Within PBEsol+DMFT, F6 Ni1 Pd1 (R-3) is found to have a maximum PM-phase persistent d-shell moment of 1.886 Bohr magnetons and a largest instantaneous d-electron local moment of 1.919 Bohr magnetons.

Within DFT (r2SCAN), Si8 Ti3 V3 W2 (Pmm2) is found to have a density of electronic states g(E) within roughly 0.4 eV on either side of the Fermi level of 0.533 states/eV per atom.

Within hybrid DFT (HSE06), a neutral Mg vacancy defect (14-fold site) in Au1 Mg4 Pd1 Pt2 (R-3m) (32-atom cell) is found to have a density of electronic states g(E) within roughly 0.4 eV on either side of the Fermi level of 0.297 states/eV per atom.

Au1 Cu1 Pd4 (P4/mmm) was studied in EAM (force field), where its atomic volume equals 15 Å3/atom.

The (11-20) surface of Pd2CuIn (P3m1) (4.4 Å film) was studied in DFT (r2SCAN), where its density of electronic states g(E) within roughly 0.2 eV on either side of the Fermi level equals 0.871 states/eV per atom.

Within hybrid DFT (HSE06), Ag2 Pt3(10-11) (R-3m) (4.8 Å film) (remark: doubtful: it includes the strain energy of another functional's geometry) is found to have a surface energy σ of 1.6 J m⁻².

Al4 As3 Ga2 N3 (P3m1) was studied in DFT (LDA), where its density of electronic states g(E) within roughly 0.4 eV on either side of the Fermi level equals 0.092 states/eV per atom.

ordered WGe0.5Si1.5(0 1 0) (P21/m) (9.1 Å film) was studied in DFT (PBEsol) (remark: doubtful), where its density of electronic states g(E) within roughly 0.2 eV on either side of the Fermi level equals 0.554 states/eV per atom.

HfTi3Pt6 (Amm2) was studied in MACE-MPA-0 (machine-learned potential), where its ΔH_f equals -1.0 eV per atom.

Ru5 Si4 Ti1(1 0 1) (P4/mmm) (11.5 Å film) was studied in DFT (PBEsol), where its calculated energy gap equals 0.0 eV.

CoRhNi4Si6 (I4/mmm) was studied in DFT (r2SCAN), where its ΔH_f equals -0.3 eV per atom.

A Nb-for-Ta substitution in Hf2 S4 Ta1 Te2 (P3m1) (1 in 4) was studied in HSE06+D3(BJ), where its density of electronic states g(E) within roughly 0.4 eV on either side of the Fermi level equals 0.310 states/eV per atom.

Within LAK, a neutral Sb-on-Ge antisite in Au4GeSb3 (Pm-3m) (32-atom cell, from the pure elements) (remark: doubtful: it includes the strain energy of another functional's geometry) is found to have a defect formation enthalpy ΔH_f of -0.3 eV.

Co6Pd2Ni (C2/m) was studied in vdW-DF2, where its net magnetic moment μ equals 1.2 Bohr magnetons per atom.

The (100) surface of CdZn4S5 (Imm2) (3.8 Å film) was studied in hybrid DFT (HSE06), where its electron affinity (EA) equals 3.1 eV.

Ge substituting for C in monoclinic BaCO3 (P21/m) (1 in 8) was studied in GW (G0W0 from HSE06), where its calculated maximum gap around the Fermi energy equals 6.234 eV and its calculated electronic gap between occupied and empty levels equals 6.234 eV.